At the EAM (force field) level, Cu6Al5 (space group C2/c, no. 15) (+3% biaxial strain in the (001) plane, other dimensions held) shows an energy difference ΔE with respect to the unstrained lattice of 19.86 meV per atom and a ⟨σ∥⟩ (tension positive) of 7.107 GPa.
According to optB88-vdW, Mg2OsH6 (space group Fm-3m) (+2% biaxial strain in the (111) plane) has an energy difference ΔE with respect to the unstrained lattice of 3.297 meV per atom and a ⟨σ∥⟩ (tension positive) of 3.144 GPa.
According to PET-OMat-S (machine-learned potential), CoNi2TeO6 (space group R3) (+3% biaxial strain in the (0001) plane, other dimensions held) has an energy difference ΔE with respect to the unstrained lattice of 22.15 meV per atom and a ⟨σ∥⟩ (tension positive) of 10.22 GPa.
According to MACE-MPA-0+D3(BJ) (machine-learned potential), ordered Hf0.25Zr0.75O2 (space group Pmm2, no. 25) (-3% biaxial strain in the (001) plane, other dimensions held) has an energy difference ΔE with respect to the unstrained lattice of 39.78 meV per atom and a ⟨σ∥⟩ (tension positive) of -19.91 GPa.